DFT results

InGaZnO4 in the amorphous phase, O atom (bonded to 2 In and 1 Zn; 2.94 Å from the defect) at an O vacancy (charge 0; the missing O was bonded to 1 In, 1 Ga and 2 Zn; nearest metals In at 1.7 Å, Ga at 1.7 Å, Zn at 2.4 Å, Zn at 2.8 Å and In at 3.6 Å) | DFT-r2SCAN (remark: not checked against measurements; a learned potential made the glass; with the core hole its sign may differ) | initial-state chemical shift of the O 1s binding energy from its mean in the defect-free film -0.34 eV | initial-state O 1s core-level binding energy shift relative to the same atom in the defect-free structure 0.07 eV
amorphous In-Ga oxide (In:Ga = 3:1), O atom (neighbours Ga at 1.88 Å (which has 5 O), In at 2.13 Å (4 O), In at 2.15 Å (7 O); 3.18 Å from the defect) at interstitial H (charge -1; as H on metal; nearest metals In at 1.8 Å, In at 2.0 Å, Ga at 3.3 Å, Ga at 3.4 Å and Ga at 3.5 Å) | DFT-r2SCAN (remark: not checked against measurements; a learned potential made the glass; usually not the lowest form at this charge; includes a lasting rearrangement of the glass; without the cell's charged background, about 0.2 eV higher per unit of positive charge; with the core hole its sign may differ) | initial-state chemical shift of the O 1s binding energy from its mean in the defect-free film -0.53 eV | initial-state O 1s core-level binding energy shift relative to the same atom in the defect-free structure -0.49 eV
amorphous indium gallium zinc oxide with an atomic ratio of In:Ga:Zn = 2:1:1, O atom (bonded to 1 In and 2 Ga; to 2 In and 2 Ga without the defect; 2.57 Å from the defect) at an O vacancy holding two H (charge +2; as one H on metal and a hydroxyl; the missing O was bonded to 2 Ga and 1 Zn; nearest metals Ga at 1.8 Å, Ga at 1.9 Å, Zn at 2.1 Å, Ga at 2.5 Å and Ga at 3.7 Å) | DFT-r2SCAN (remark: not checked against measurements; a learned potential made the glass; without the cell's charged background, about 0.2 eV higher per unit of positive charge; with the core hole its sign may differ) | initial-state chemical shift of the O 1s binding energy from its mean in the defect-free film 0.50 eV | initial-state O 1s core-level binding energy shift relative to the same atom in the defect-free structure -0.40 eV